According to r2SCAN, orthorhombic Gd3Ir [Pnma] has an electrons per atom (filled shells, Gd 5d) of 2.1, a band centre from the Fermi level (filled shells, Gd 5d) of -1.82 eV, an electrons per atom (filled shells, Gd 4f) of 7.0, a band centre from the Fermi level (filled shells, Gd 4f) of -5.46 eV, an electrons per atom (filled shells, Ir 5d) of 8.0 and a band centre from the Fermi level (filled shells, Ir 5d) of -2.81 eV.
At the r2SCAN level, tetragonal ZrAuSn2 [P4/nmm] shows an electrons per atom (filled shells, Sn 5p) of 2.8 and a band centre from the Fermi level (filled shells, Sn 5p) of -3.34 eV.
At the r²SCAN+rVV10 level, orthorhombic Pd2RuTe6 [Pnnm] shows an electrons per atom (filled shells, Pd 4d) of 9.2, a band centre from the Fermi level (filled shells, Pd 4d) of -3.65 eV, an electrons per atom (filled shells, Ru 4d) of 7.5, a band centre from the Fermi level (filled shells, Ru 4d) of -2.31 eV, an electrons per atom (filled shells, Te 5s) of 1.8 and a band centre from the Fermi level (filled shells, Te 5s) of -11.72 eV.
According to r2SCAN, Y2In5Sn [Pbam] has an electrons per atom (filled shells, Sn 5s) of 1.4, a band centre from the Fermi level (filled shells, Sn 5s) of -7.29 eV, an electrons per atom (filled shells, Sn 5p) of 2.5 and a band centre from the Fermi level (filled shells, Sn 5p) of -3.01 eV.
At the r2SCAN level, FrRb5F6 [C2/m] shows an electrons per atom (filled shells, Rb 4p) of 6.0, a band centre from the valence band top (filled shells, Rb 4p) of -7.63 eV, an electrons per atom (filled shells, F 2p) of 5.8 and a band centre from the valence band top (filled shells, F 2p) of -0.48 eV.
According to r²SCAN+rVV10, orthorhombic Ba3SnAs4 [Pnma] has an electrons per atom (filled shells, Ba 5p) of 6.0, a band centre from the valence band top (filled shells, Ba 5p) of -13.33 eV, an electrons per atom (filled shells, Sn 5s) of 1.3, a band centre from the valence band top (filled shells, Sn 5s) of -7.83 eV, an electrons per atom (filled shells, Sn 5p) of 2.4 and an electrons per atom (filled shells, As 4s) of 1.7.
At the r2SCAN level, orthorhombic Ba3Pt4Ga4 [Cmcm] shows an electrons per atom (filled shells, Ba 5p) of 6.0, a band centre from the Fermi level (filled shells, Ba 5p) of -13.92 eV, an electrons per atom (filled shells, Pt 5d) of 9.2, a band centre from the Fermi level (filled shells, Pt 5d) of -3.16 eV, an electrons per atom (filled shells, Ga 4s) of 1.3 and a band centre from the Fermi level (filled shells, Ga 4s) of -6.41 eV.
At the r2SCAN level, tetragonal La5Cu2Ge [I4/mcm] shows an electrons per atom (filled shells, La 5d) of 2.3, a band centre from the Fermi level (filled shells, La 5d) of -1.47 eV, an electrons per atom (filled shells, La 4f) of 0.1, a band centre from the Fermi level (filled shells, La 4f) of -1.17 eV, an electrons per atom (filled shells, Cu 3d) of 9.6 and a band centre from the Fermi level (filled shells, Cu 3d) of -3.21 eV.
According to r2SCAN, monoclinic La8RuZn2 [C2/m] has an electrons per atom (filled shells, Zn 3d) of 9.9 and a band centre from the Fermi level (filled shells, Zn 3d) of -7.08 eV.
At the r2SCAN level, rhombohedral ordered SrMg1.5Cd0.5 [R-3m] shows an electrons per atom (filled shells, Cd 4d) of 10 and a band centre from the Fermi level (filled shells, Cd 4d) of -8.83 eV.
At the r2SCAN level, Cu3FeS4 [P-43m] shows an electrons per atom (filled shells, Cu 3d) of 9.6, a band centre from the Fermi level (filled shells, Cu 3d) of -2.76 eV, an electrons per atom (filled shells, Fe 3d) of 6.4, a band centre from the Fermi level (filled shells, Fe 3d) of -3.66 eV, an electrons per atom (filled shells, S 3p) of 4.7 and a band centre from the Fermi level (filled shells, S 3p) of -3.76 eV.
At the r2SCAN level, monoclinic PbCeCuSe4 [P2_1/m] shows an electrons per atom (filled shells, Cu 3d) of 9.6, a band centre from the Fermi level (filled shells, Cu 3d) of -2.38 eV, an electrons per atom (filled shells, Se 4p) of 4.5 and a band centre from the Fermi level (filled shells, Se 4p) of -2.66 eV.
At the r2SCAN level, monoclinic Y7Co3 [P2_1] shows an electrons per atom (filled shells, Y 4d) of 2.1, a band centre from the Fermi level (filled shells, Y 4d) of -1.47 eV, an electrons per atom (filled shells, Co 3d) of 8.0 and a band centre from the Fermi level (filled shells, Co 3d) of -1.69 eV.
According to r2SCAN, rhombohedral Pb2TmSbO6 [R-3] has an electrons per atom (filled shells, Pb 6s) of 1.9, a band centre from the valence band top (filled shells, Pb 6s) of -5.61 eV, an electrons per atom (filled shells, Pb 6p) of 0.9, a band centre from the valence band top (filled shells, Pb 6p) of -2.89 eV, an electrons per atom (filled shells, Tm 5d) of 1.3 and a band centre from the valence band top (filled shells, Tm 5d) of -3.56 eV.
According to r²SCAN+rVV10, orthorhombic Ac3GeSe2 [Immm] has an electrons per atom (filled shells, Ac 6d) of 2.0, an electrons per atom (filled shells, Ac 5f) of 0.3, a band centre from the Fermi level (filled shells, Ac 5f) of -3.07 eV, an electrons per atom (filled shells, Ge 4s) of 1.3, a band centre from the Fermi level (filled shells, Ge 4s) of -7.76 eV and an electrons per atom (filled shells, Ge 4p) of 3.1.
At the r²SCAN+rVV10 level, Tl2Te2O5 [P21/c] shows an electrons per atom (filled shells, Tl 6s) of 1.8, a band centre from the valence band top (filled shells, Tl 6s) of -3.29 eV, an electrons per atom (filled shells, Tl 6p) of 0.7, a band centre from the valence band top (filled shells, Tl 6p) of -2.95 eV, an electrons per atom (filled shells, Te 5s) of 1.4 and a band centre from the valence band top (filled shells, Te 5s) of -8.73 eV.
According to r2SCAN, cubic BiPdF6 [Fm-3m] has an electrons per atom (filled shells, Bi 6s) of 1.7, a band centre from the Fermi level (filled shells, Bi 6s) of -8.37 eV, an electrons per atom (filled shells, Bi 6p) of 0.9, a band centre from the Fermi level (filled shells, Bi 6p) of -5.76 eV, an electrons per atom (filled shells, Pd 4d) of 7.9 and a band centre from the Fermi level (filled shells, Pd 4d) of -2.96 eV.
According to r2SCAN, ScCoZn11 [C2/m] has an electrons per atom (filled shells, Sc 3d) of 2.3, a band centre from the Fermi level (filled shells, Sc 3d) of -1.64 eV, an electrons per atom (filled shells, Co 3d) of 8.1, a band centre from the Fermi level (filled shells, Co 3d) of -1.71 eV, an electrons per atom (filled shells, Zn 3d) of 10 and a band centre from the Fermi level (filled shells, Zn 3d) of -7.73 eV.
At the r2SCAN level, tetragonal NpCoBeP2 [I-4m2] shows an electrons per atom (filled shells, Np 6d) of 2.6, an electrons per atom (filled shells, Np 5f) of 4.2, a band centre from the Fermi level (filled shells, Np 5f) of -0.96 eV, an electrons per atom (filled shells, Co 3d) of 8.0, a band centre from the Fermi level (filled shells, Co 3d) of -2.04 eV and an electrons per atom (filled shells, P 3p) of 3.4.
At the r²SCAN+rVV10 level, Y6InGe2Te3 [C2/m] shows an electrons per atom (filled shells, Y 4d) of 2.0, a band centre from the Fermi level (filled shells, Y 4d) of -2.28 eV, an electrons per atom (filled shells, In 5s) of 1.3, a band centre from the Fermi level (filled shells, In 5s) of -5.30 eV, an electrons per atom (filled shells, In 5p) of 2.4 and a band centre from the Fermi level (filled shells, In 5p) of -0.97 eV.
According to r2SCAN, Hf2Zr3NbN6 [C2/m] has an electrons per atom (filled shells, N 2p) of 4.1 and a band centre from the Fermi level (filled shells, N 2p) of -5.64 eV.
According to r2SCAN, orthorhombic LiMg3(PO4)(P2O7) [Pnma] has an electrons per atom (filled shells, P 3p) of 1.1, a band centre from the valence band top (filled shells, P 3p) of -4.98 eV, an electrons per atom (filled shells, O 2p) of 5.2 and a band centre from the valence band top (filled shells, O 2p) of -2.67 eV.
According to r2SCAN, tetragonal TiMoNi14 [P4/mmm] has an electrons per atom (filled shells, Ti 3d) of 3.0, a band centre from the Fermi level (filled shells, Ti 3d) of -2.90 eV, an electrons per atom (filled shells, Mo 4d) of 5.4, a band centre from the Fermi level (filled shells, Mo 4d) of -3.63 eV, an electrons per atom (filled shells, Ni 3d) of 8.8 and a band centre from the Fermi level (filled shells, Ni 3d) of -2.22 eV.
According to r2SCAN, tetragonal Hf4NiSi [P4/mcc] has an electrons per atom (filled shells, Hf 5d) of 3.1, a band centre from the Fermi level (filled shells, Hf 5d) of -1.74 eV, an electrons per atom (filled shells, Ni 3d) of 8.8, a band centre from the Fermi level (filled shells, Ni 3d) of -2.48 eV, an electrons per atom (filled shells, Si 3p) of 3.0 and a band centre from the Fermi level (filled shells, Si 3p) of -3.29 eV.